CSi3 (R3m), neutral Vac_Si (next to 4 Si), 28-atom host supercell / optB86b-vdW (remark: doubtful) / D(E) averaged from about 0.4 eV below to about 0.4 eV above EF: 0.167 states/eV per atom
As2In4PSb (Cmmm) / r²SCAN / D(E) averaged from about 0.4 eV below to about 0.4 eV above EF: 0.440 states/eV per atom